compound & space group & theory & DOS(E$_F$) [per eV per atom] \\
\hline
V-Au-Ga compound V$_{12}$AuGa$_3$ & Pmmm, orthorhombic & DFT-r2SCAN & 0.95 \\